First-principles data

Compound	Space group	System	Functional	Remark	Calculated bandgap energy [eV]	measured
tetragonal TaVCrRu	P4mm	-	HSEsol	-	0.00	-
ScZrGa	I4mm	-	HSE12	-	0.00	-
zinc blende aluminum arsenide	F-43m	-0.5% biaxial strain in the (111) plane	PBEsol	-	1.30	unstrained AlAs (F-43m): band gap = 2.16 eV (approximate)
kesterite-type Cu2ZnGeTe4	-	+1% biaxial strain in the (110) plane	r²SCAN+SOC	-	0.00	-
InZrAg	P63/mmc	-	TM	-	0.00	-
orthorhombic Mg3TaN3	Cmcm	+1% biaxial strain in the (100) plane	optB88-vdW	doubtful: the gap is so narrow that the bands may be crossed or inverted	0.10	-
rhombohedral H3SBr	R3m	-	DD-r²SCANH	-	6.86	-
InVSe2	P-6m2	+2.25% shear strain between [0001] and [1-100]	WC	-	0.00	-
trigonal SnPtS4	P-3m1	-	SCAN0	-	2.48	-
orthorhombic Sc3Sb2Se	Immm	-	LDA (VWN)	-	0.00	-
CrB-type YGe	Cmcm	+0.8% biaxial strain in the (001) plane	HSE06	-	0.00	unstrained YGe (Cmcm): band gap = 0 eV (metallic, no gap)
monoclinic Cs2OsO2F4	C2/m	-	LMBJ	-	2.40	-
hexagonal BaPt3Cu2	P6/mmm	-	HSEsol	-	0.00	-
orthorhombic W2CoCu	Pmm2	-	BEEF-vdW	-	0.00	-
rhombohedral hexabromodisilane	R-3	at 2 GPa	r²SCANh	-	5.22	-
monoclinic ordered Ga0.25Al0.75P0.75Sb0.25	Cm	-	LDA	-	0.30	-
KLiSe	Pnma	-	CAM-B3LYP	-	6.30	-
monoclinic ordered Cd0.25Hg0.25Zn0.5S	Cm	+1.5% uniaxial strain along [010]	GW (G0W0@HSE06)	-	2.38	-
Zr2HfTi3O2	Imm2	-	r²SCAN	-	0.00	-
hexagonal ordered Si0.5Ge0.5	P63mc	-	HSE06	-	1.06	Si0.5Ge0.5 (alloy, amorphous): optical gap = 1.45 eV (film, hydrogenated a-Si,Ge:H, about 50 at.% Ge, glow discharge, Tauc plot)
CaCd3O4	Pmmm	-	HSE06	-	1.56	-
Sr2Ge3Al	P-6m2	-	r²SCAN+SOC	-	0.00	-
tetragonal ordered CdSn0.5Ge0.5N2	I-4	-	AK13	-	0.88	-
rutile ruthenium(IV) oxide	-	-1.5% biaxial strain in the (110) plane	WC	-	0.00	unstrained RuO2 (rutile, P42/mnm): band gap = 0 eV (metallic, no gap)